Computed values

IrCu2Zn (space group P4/mmm) / r2SCAN / shear modulus: 71.3 GPa / E-modulus: 191 GPa / Poisson's ratio σ: 0.34 / calculated density: 12.7 g/cm3 / bulk modulus B: 198 GPa / universal anisotropy index A^U: 2.0
TiIrSn (space group F-43m) / r2SCAN / shear modulus: 42.4 GPa / E-modulus: 117 GPa / Poisson's ratio σ: 0.38 / calculated density: 10.1 g/cm3 / bulk modulus B: 157 GPa / universal anisotropy index A^U: 0.05
HfCu2P2 (space group P-3m1) / r2SCAN / shear modulus: 70.4 GPa / E-modulus: 181 GPa / Poisson's ratio σ: 0.28 / calculated density: 8.03 g/cm3 / bulk modulus B: 140 GPa / universal anisotropy index A^U: 0.38
hexagonal lithium chloride (space group P6₃mc, no. 186) / r2SCAN / shear modulus: 9.2 GPa / E-modulus: 24.8 GPa / Poisson's ratio σ: 0.34 / calculated density: 1.72 g/cm3 / bulk modulus B: 26.3 GPa / universal anisotropy index A^U: 0.03 [measured: LiCl (Fm-3m): shear modulus = 19.3 GPa; LiCl (NaCl structure, Fm-3m): Young's modulus = 47.97 GPa (polycrystal, 298 K, Voigt-Reuss-Hill average of single-crystal constants, from single-crystal elastic constants), Poisson's ratio = 0.248 (polycrystal, 298 K, Voigt-Reuss-Hill average of single-crystal constants, from single-crystal elastic constants); LiCl (phase not stated): bulk modulus = 31.5 GPa (295 K, cubic, from single-crystal elastic constants); LiCl (rock-salt, Fm-3m): density = 2.07 g/cm³]
tetragonal Ir₂PuSi₂ (space group P4/nmm, no. 129) / r2SCAN / shear modulus: 70.7 GPa / E-modulus: 188 GPa / Poisson's ratio σ: 0.33 / calculated density: 13.5 g/cm3 / bulk modulus B: 188 GPa / universal anisotropy index A^U: 0.00
hexagonal niobium diboride / r2SCAN / shear modulus: 210 GPa / E-modulus: 510 GPa / Poisson's ratio σ: 0.21 / calculated density: 6.87 g/cm3 / bulk modulus B: 296 GPa / universal anisotropy index A^U: 0.27 [measured: Young's modulus = 637 GPa (ε, AlB2 type), density = 6.97 g/cm³ (hexagonal)]
tetragonal Ir₃MnSi₄Y₂ (space group P-4m2, no. 115) / r2SCAN / shear modulus: 54.7 GPa / E-modulus: 147 GPa / Poisson's ratio σ: 0.35 / calculated density: 9.18 g/cm3 / bulk modulus B: 161 GPa / universal anisotropy index A^U: 0.24
tetragonal CdMg₂S₅Zn₂ (space group I-4m2, no. 119) / r2SCAN / shear modulus: 24.3 GPa / E-modulus: 64.9 GPa / Poisson's ratio σ: 0.34 / calculated density: 3.43 g/cm3 / bulk modulus B: 66.6 GPa / universal anisotropy index A^U: 0.96
monoclinic AgCd₂InS₄ (space group Cm, no. 8) / r2SCAN+rVV10 / shear modulus: 14.5 GPa / E-modulus: 40.2 GPa / Poisson's ratio σ: 0.39 / calculated density: 4.85 g/cm3 / bulk modulus B: 58.9 GPa / universal anisotropy index A^U: 0.21
triclinic H₄Mg₇O₂₄P₆ (space group P-1, no. 2) / r2SCAN / shear modulus: 60.7 GPa / E-modulus: 153 GPa / Poisson's ratio σ: 0.26 / calculated density: 2.97 g/cm3 / bulk modulus B: 105 GPa / universal anisotropy index A^U: 0.22
dhcp praseodymium (space group P6₃/mmc, no. 194) / r2SCAN / shear modulus: 16.0 GPa / E-modulus: 41.0 GPa / Poisson's ratio σ: 0.28 / calculated density: 6.38 g/cm3 / bulk modulus B: 31.5 GPa / universal anisotropy index A^U: 0.14 [measured: shear modulus = 14.7 GPa, Young's modulus = 37.9 GPa (α, double close-packed hexagonal, 300 K), Poisson's ratio = 0.305 (derived from other measured elastic data), density = 6800 kg/m³, or 6.8 g/cm³ (hcp), bulk modulus = 30.57 GPa (hexagonal)]
tetradymite (Bi14Te13S8) (space group R-3) / r2SCAN+rVV10 / shear modulus: 17.7 GPa / E-modulus: 44.3 GPa / Poisson's ratio σ: 0.25 / calculated density: 7.23 g/cm3 / bulk modulus B: 26.4 GPa / universal anisotropy index A^U: 1.9